Calculated properties

Crystal & Space group & System & Functional & Remark & ω_max(Γ) [cm⁻¹] \\
\hline
In4Ga2P3As3 & P3m1 & at 1 GPa & PET-OMat-S (machine-learned potential) & without LO-TO splitting & 346 \\
PtN2O2 & R-3m & at 3 GPa & SevenNet-l3i5+D3(BJ) (machine-learned potential) & without LO-TO splitting & 2452 \\
Al1 Ba1 Cu1 Zn1 & R3m, rhombohedral & - & PET-MAD-S 1.6 (machine-learned potential) & without LO-TO splitting & 299 \\
Br2 Li5 N1 & Immm, orthorhombic & +3.38% shear strain between [010] and [100] & DFT-PBEsol & without LO-TO splitting & 660 \\
Al3 Ga1 N4 & P4̄3m, cubic & at 10 GPa & DFT (r2SCAN) & without LO-TO splitting & 763 \\
Ag1 Cu2 I4 & P4̄2m, tetragonal & +2.4% biaxial strain in the (001) plane & GFN1-xTB (tight binding) & without LO-TO splitting & 187 \\
Hg3HfTi2N6 & C2/m & - & hybrid DFT (HSE06) & without LO-TO splitting & 768 \\
P1 Se1 V1 & Immm, orthorhombic & on the lattice of NbPSe & DFT (r2SCAN) & doubtful; without LO-TO splitting & 270 \\
Ni2 Ru1 V1 & P4/mmm, tetragonal & - & DFT (r2SCAN) & without LO-TO splitting & 275 \\
Al1 Rh2 Ta1 & P4/mmm, tetragonal & - & DFT (LDA) & without LO-TO splitting & 340 \\
Al8 As3 P4 Sb1 & P3m1, trigonal & - & GFN1-xTB (tight binding) & without LO-TO splitting & 464 \\
Rb2Ag2SeTe & P-6m2 & -3% biaxial strain in the (10-10) plane, other dimensions held & vdW-DF3-opt2 & without LO-TO splitting & 182 \\
Mg2 Pb1 S3 & P3̄m1, trigonal & -1% biaxial strain in the (0001) plane & DFT-PBEsol & without LO-TO splitting & 350 \\
Cu4 Sb1 & I4/m, tetragonal & - & SOGGA & without LO-TO splitting & 199 \\
Cd1 Pb6 S1 Te6 & R3m, rhombohedral & +1.5% biaxial strain in the (0001) plane, other dimensions held & DFT (r2SCAN) & without LO-TO splitting & 181 \\
Ag1 Ca2 Sb1 & Fm3̄m, cubic & - & DFT (r2SCAN) & without LO-TO splitting & 174 \\